Calculated properties

Ga vacancy with added 3 H near the interface of amorphous Al₂O₃ on amorphous InGaZnO₄, in the amorphous InGaZnO₄, 0.4 Å away from interface 1
functional: DFT-r2SCAN
remark: one site in one model; one charge is only metastable; the same calculation in HSE06 missed its lab check
thermodynamic charge-state transition energy (+1/0) measured from the valence band top of amorphous InGaZnO₄: -0.13 eV

H_i near the amorphous SiO₂/amorphous InGaZnO₄ interface, model 2, 5.0 Å from interface 2 in a-SiO₂, bonded to 1 O for q = +1 and to 1 Si for q = -1
functional: DFT-HSE06
remark: one site in one model; one charge is only metastable; this method missed its lab check
thermodynamic charge-state transition energy (+1/0) measured from the valence band top of amorphous InGaZnO₄: 5.28 eV
thermodynamic transition level (+1/0), energy below the conduction band minimum of amorphous InGaZnO₄: -2.66 eV
thermodynamic charge-state transition energy (+1/0) measured from the valence band top of amorphous SiO₂: 6.29 eV
thermodynamic transition level (+1/0), energy below the conduction band minimum of amorphous SiO₂: 1.19 eV
thermodynamic charge-state transition energy (+1/-1) measured from the valence band top of amorphous InGaZnO₄: 3.55 eV
thermodynamic transition level (+1/-1), energy below the conduction band minimum of amorphous InGaZnO₄: -0.93 eV